First-principles data

HSE06-D3//r²SCAN+rVV10 predicts that SiH3Cl adsorbed on OH-terminated amorphous Al2O3 (7.2 OH nm⁻²) (0.90 intact molecules per nm²) (remark: not checked against measurements; one small patch, and a learned potential made the glass; the surface is metastable, as it has a lower form; a bond of the surface opens) has an Ead (negative values indicate attraction to the surface) of -1.18 eV.

r²SCAN predicts that Mo at the coincidence-site-lattice interface Ru(0001)/bcc Ta(110) (substituting on the most compressed Ru site, one solute atom per 0.76 nm², matched at 6:5 surface cells, rotated by 19.5°, Ta strained by 0.2% and -1.8%) (remark: not checked against measurements; an idealized interface, with no sites tried inside the Ta) has an energy of the segregated solute minus that of the solute on a substitutional site in bulk Ru of 0.00 eV.

scalar-relativistic ωB97M-V predicts that an isolated neutral Ga–Rb atom pair (lowest-energy electronic solution found, vs. two non-interacting atoms) (remark: not checked against measurements) has a two-body interaction energy at 0.6 Å separation of 1045.6 eV, a two-body interaction energy at 0.7 Å separation of 579.6 eV, a two-body interaction energy at 0.8 Å separation of 337.8 eV, a two-body interaction energy at 0.9 Å separation of 209.1 eV, a two-body interaction energy at 1 Å separation of 135.6 eV and a two-body interaction energy at 1.1 Å separation of 90.60 eV.

HSE06 on r²SCAN geometries predicts that an O atom (bonded to 2 In and 1 Ga; 3.26 Å from the defect) at interstitial H (charge +1; as a hydroxyl; nearest metals In at 2.6 Å, In at 2.6 Å, In at 2.8 Å, Ga at 3.3 Å and In at 3.3 Å) in InGaZnO4 in the amorphous state (remark: such values missed their lab check; a learned potential made the glass) has a ¹⁷O NMR quadrupolar coupling parameter C_Q of 3.53 MHz.

r²SCAN-D4//PBE0-D3(BJ) gives the gas-phase reaction Rh(allyl)(cod) → Rh(cod) + allyl (cod: 1,5-cyclooctadiene) (remark: not checked against measurements) a bond dissociation enthalpy (BDE) at 298 K of 304.8 kJ mol⁻¹.

harmonic transition-state theory on RPBE//rev-vdW-DF2 predicts that the reaction Ru(C2H5)Cp(CO)2* → Ru(CH3CH)Cp(CO)2* + H* on Ru(0001) precovered with 10.1 O per nm² (1.59 nm² cell) (remark: the barrier may be too high, as the path starts above the reactants' lowest state; may be too fast, as any rise to the separated fragments isn't counted; the reactant is unbound in this method, so this means little) has a log10 of the rate constant of the forward reaction in s⁻¹ at 200 °C of -0.6, a log10 of the rate constant of the forward reaction in s⁻¹ at 300 °C of 1.6 and a log10 of the rate constant of the forward reaction in s⁻¹ at 400 °C of 3.2.

r²SCAN + transition-state theory with r²SCAN vibrations predicts that Hf2Si (I4/mcm) (0.2 atomic percent excess silicon) (remark: this method missed its lab check on diffusion in compounds; a lower path may exist) has an Ea of Si net-transport diffusivity (not tracer) at 300 °C, ∥ c of 3.36 eV, a log10 D_Si (cm²/s) at 100 °C, ∥ c, net transport, not tracer of -47.9, a log10 D_Si (cm²/s) at 300 °C, ∥ c, net transport, not tracer of -32.1, a log10 D_Si (cm²/s) at 400 °C, ∥ c, net transport, not tracer of -27.7, an Arrhenius pre-exponential term for net Si transport diffusivity along [001], not tracer diffusivity of 0.003 cm²/s and a Va of D_Si parallel to the c-axis (net-transport diffusivity, not tracer) of 0.26 atomic volumes.

HSE06 on r²SCAN geometries gives an O atom (bonded to 2 Ga; 3.89 Å from the defect) at an O vacancy (charge +2; the missing O was bonded to 1 Ga and 2 Zn; nearest metals Ga at 1.8 Å, Zn at 2.6 Å, Zn at 3.0 Å, Zn at 3.3 Å and Zn at 3.5 Å) in amorphous In-Ga-Zn-O (In:Ga:Zn = 1:3:6) (remark: such values missed their lab check; a learned potential made the glass; includes a lasting rearrangement of the glass) a ¹⁷O NMR quadrupolar coupling parameter C_Q of -5.46 MHz.

r²SCAN predicts that the (311) twin boundary in C54 TiSi2 (with a the shortest axis and c the longest) has a minimum Si–Si separation of 2.40 Å, a closest Si-Ti approach of 2.47 Å and a minimum Ti–Ti separation of 3.13 Å.

DD-PBE0 on HSE06 geometries predicts that a vacancy–vacancy defect pair (V(O)–V(O)) in hexagonal La2O3 (P-3m1) (charge -3, spin 3/2, on the O site with 4 La at a mean 2.39 Å and the O site with 4 La at a mean 2.39 Å, about C2h symmetry, nucleus: O with 4 La at 2.35 to 2.45 Å, 4.59 Å from the atom with the most spin, mean of 2 alike) (remark: the ground state is unsure) has a Fermi contact hyperfine coupling a_iso of ¹⁷O of -0.73 MHz, an anisotropic ¹⁷O hyperfine coupling constant b (A∥ = a + 2b) of -0.85 MHz and a local spin population from Voronoi analysis of 0.041 electrons.

PBE0-D3(BJ)//ωB97X-D3(BJ) gives the gas-phase reaction e + Ni(O)H → NiH + O⁺ + 2e (remark: not checked against measurements; a ground state's spin is unsure) a reaction threshold energy from thermochemistry at 0 K of 16.82 eV.

PBEsol on r²SCAN geometries predicts that dissolved Mo in RuTi (Pm-3m) (rich limits set by the pure elements or spontaneous vacancies, ignoring other compounds) (remark: the same calculation in r2SCAN missed its lab check; this route is in doubt) has an equilibrium Ea for Ru-vacancy-assisted diffusion from the ground-state site, Ru-rich of 7.42 eV and a Q (V_Ru mechanism, equilibrium, Ti-rich, from the most stable site) of 5.48 eV.

GGA-PBEsol gives Er-doped polar orthorhombic Hf0.5Zr0.5O2 (Pca2₁) with Er on 6.25% of cation sites and charge-compensating vacancies on 1.56% of O sites ((001) film, 0% epitaxial strain, one Hf15Zr15Er2O63 SQS supercell) (remark: not checked against measurements) a unit-cell parameter a of 5.252 Å, a b lattice parameter of 5.049 Å and a cell length c of 5.083 Å.

scalar-relativistic r²SCAN predicts that an isolated pair of neutral V and Nb atoms (lowest electronic state found, positive if the Nb end is positive) has a dipole moment at a separation of 1.2 Å of 0.18 D, a dipole moment at a separation of 1.3 Å of -0.07 D, a dipole moment at a separation of 1.4 Å of -0.22 D, a dipole moment at a separation of 1.5 Å of -0.17 D, a dipole moment at a separation of 1.6 Å of 0.00 D and a dipole moment at a separation of 1.8 Å of 0.07 D.

r²SCAN+rVV10 gives one Xe atom in OSG (SiCOH) with one methyl group per Si atom (modeled as Si22C22O33H66) (most stable site in a single supercell, center 1.34 Å from the nearest unperturbed host atom, shortest guest–host distance d(Xe–H) = 3.19 Å, static) (remark: the glass is a bond-switching model) a Bader charge on Xe of 0.03 e, a maximum atomic displacement of the glass of 3.32 Å and a distortion energy of the glass matrix of 0.14 eV.

r²SCAN+rVV10 gives HfCl4 adsorbed on bare Ir(111) (1.02 nm² cell) a ΔE_ads for the molecularly adsorbed state (negative = stable) of -2.29 eV.

one-shot HSE06 on r²SCAN+rVV10 orbitals and geometries gives an isolated slab with 8 metal-atom layers built from bulk ferroelectric Pca21 ZrO2 in the (100) orientation (polar axis along c, in-plane lattice parameters relaxed, areas refer to the as-cut cell, clean surfaces) (remark: not checked against measurements; the film left that phase as it relaxed, and what it became depends on the search; the k-mesh can miss a band edge) an ionisation potential averaged over the two faces of 9.03 eV, an Eea averaged over the two sides of 3.41 eV and a calculated electronic band gap (counting any surface states) of 5.6 eV.

r²SCAN ΔSCF on r²SCAN+rVV10 geometries predicts that an F atom (in F5Mo; bonded to Mo; F-Mo 1.81 Å; one of 2 alike) of reacted MoF6 (split into F5Mo (on O and Ti) and F (on Ti)) on bare anatase TiO2(101) (coverage 0.86 per nm²) (remark: its lab check passed, but had no case like this; other products may be lower; less sure, as electrons probably drifted into a level that the hole pulls down) has a binding energy Eb of the fluorine 1s level with respect to the vacuum level of the surface without adsorbates (calibrated to one measured line) of 691.26 eV.

r²SCAN+rVV10//rev-vdW-DF2 predicts that splitting of chemisorbed Mo(CH3) into a molybdenum adatom and adsorbed CH3 on Mo(110) (remark: this method puts whole depositions too far uphill) has a surface reaction energy ΔE, each adsorbate in its own cell of -0.52 eV.

scalar-relativistic r²SCAN predicts that an isolated pair of neutral B and Mg atoms (lowest electronic state found, spin-unrestricted) has a S² expectation value at an internuclear distance of 0.7 Å of 3.76, a S² expectation value at an internuclear distance of 0.8 Å of 3.76, a S² expectation value at an internuclear distance of 0.9 Å of 3.76, a S² expectation value at an internuclear distance of 1 Å of 3.76, a S² expectation value at an internuclear distance of 1.1 Å of 3.76 and a S² expectation value at an internuclear distance of 1.2 Å of 3.76.

HSE06 on r²SCAN geometries gives a Zn atom (bonded to 3 O; to 4 O without the defect; 1.70 Å from the defect) at an O vacancy (charge 0; the missing O was bonded to 1 Ga and 2 Zn; nearest metals Ga at 1.5 Å, Zn at 1.7 Å, Zn at 1.7 Å, Zn at 3.4 Å and Zn at 3.4 Å) in amorphous In-Ga-Zn-O (In:Ga:Zn = 1:1:4) (remark: such values missed their lab check; a learned potential made the glass) a ⁶⁷Zn C_Q of -20.9 MHz.

r²SCAN+rVV10 predicts that an S atom (in CH3O3S; bonded to 3 O and C) of the adsorbed product of the step OH* + MeSO3H → O3SMe* + H2O on hydroxylated m-HfO2(-111) slab with 2.3 singly coordinated and 2.3 bridge-bonded OH groups per nm² of surface (adsorbed at a surface density of 0.76 × 10¹⁴ per cm²) (remark: the product may have lower forms) has a shortest S–O bond length of 1.45 Å, a largest bond length d(S–O) of 1.50 Å, a bonded S–C distance of 1.76 Å and a vertical distance above the highest heavy atom of the adsorbate-free surface of 0.9 Å.

rev-vdW-DF2 predicts that CH2C(CH2)NC(CH2)N adsorbed on δ-Ni2Si(100) (b < a < c setting) with Ni termination (remark: this method missed its lab check) has a formation energy (gas-phase references: CH4, NH3, H2) of 6.17 eV.

r²SCAN on rescaled PBEsol geometries predicts that a free-standing 0.59 nm diameter [100] nanowire of Co (Fm-3m) (9 atoms in one repeat length) (remark: not checked against measurements) has an energy per atom relative to the bulk crystal at 0 K of 1.284 eV atom⁻¹ and an excess energy normalized by the nominal surface area at 0 K of 2.82 J m⁻².

transition-state theory on optB88-vdW//r²SCAN+rVV10 predicts that the reaction [C2H3O2]* + MoO2Br2 → Br* + [C2H3O2]MoO2Br* at a full inhibitor layer of acetic acid (bound by AcOH → C2H3O2* + ½ H2; 5.6 per nm²) on bare TiN(100) (1.78 nm² cell, gas at 10 Pa) (remark: not checked against measurements; from a constrained structure, not a true saddle; in the adsorbed product the ligand only bridges to the surface; the constraint may raise the top; with estimated vibrations) has a lg(k_rev/s⁻¹), T = 400 °C of 7.2.

B2GP-PLYP-D3(BJ)//ωB97X-D3(BJ) gives the gas-phase dissociative electron attachment e⁻ + Y(SH)2 → Y(SH)⁻ + SH (remark: not checked against measurements; spin-contaminated) a reaction threshold energy from thermochemistry at 0 K of 3.23 eV.

PBE0-D3(BJ)//ωB97X-D3(BJ) gives the gas-phase dissociation CF3CH2OH → CF3CH2 + OH (parent molecule: 2,2,2-trifluoroethanol) (remark: not checked against measurements) a bond dissociation energy at 0 K of 3.91 eV.

PBEsol on HSE06 geometries predicts that Fe on Ga's site next to interstitial H in wurtzite GaN (P63mc) (charge 0, spin 2, about Cs symmetry, nucleus: Ga with 4 N at 1.94 to 1.96 Å, 2.93 Å from the atom with the most spin, mean of 2 alike) (remark: the isotropic part lacks core polarization) has a Fermi contact term for ⁶⁹Ga of 10.9 MHz and a dipolar hyperfine coupling T(⁶⁹Ga) (A∥ = A_iso + 2T) of 1.09 MHz.

r²SCAN+rVV10 predicts that Y-doped polar orthorhombic ZrO2 (Pca2₁) with Y on 6.25% of cation sites and charge-compensating vacancies on 1.56% of O sites (mechanically free, single Zr30Y2O63 SQS, monodomain, long axis as 1, polarization as 3, sign of P taken from the fluorite reference) (remark: not checked against measurements) has a piezoelectric tensor component e33 of -1.52 C/m2, a piezoelectric tensor component e31 of -1.26 C/m2, a piezoelectric tensor component e32 of -1.79 C/m2, a piezoelectric tensor component e15 of -0.18 C/m2 and a piezoelectric tensor component e24 of 0.71 C/m2.

ωB97M-V without VV10//ωB97X-D3(BJ) gives gaseous SnH3 (name: tin trihydride) (remark: not checked against measurements) an electronic contribution to the mean static polarizability of 6.97 Å3.

r²SCAN+rVV10 predicts that the etch step (*Si)SiF3 + H2O(g) → *SiH + SiF3(OH)(g) (H2O breaking the last Si-Si back bond; once the site has reacted with 2 F2) on Si(111), with one F on each top Si atom (1.15 nm² cell) (remark: an adsorbed atom starts beneath the surface) has a vibrational zero-point correction to ΔE_ads of the unreacted molecule of 0.07 eV.

r²SCAN+rVV10 gives the reaction N-H* + N-Si(SiCl3)Cl2* → (N)2Si(SiCl3)Cl* + HCl (later ligand exchange; following N-H* + Si2Cl6 → N-Si(SiCl3)Cl2* + HCl; the grafted Si is bonded to one NH of the surface; SiCl3 = trichlorosilyl) on β-Si3N4(0001) surface with 6.0 NH2/nm² and 6.0 NH/nm² (1.50 nm² slab cell) (remark: not checked against measurements; may be largely strain; other bonds change too) an energy of reaction to the separated products of 1.87 eV, a surface reaction energy excluding product desorption of 0.75 eV and an energy needed to release the adsorbed product into the gas phase of 1.12 eV.